r²SCAN+rVV10 run on Br2 Cr1 I1 Na1 (Pnma) finished: largest atom-resolved magnetic moment = 3.58 μ_B, magnetization = 0.34 T, min(E_non-FM) − E_FM = 17 meV per magnetic atom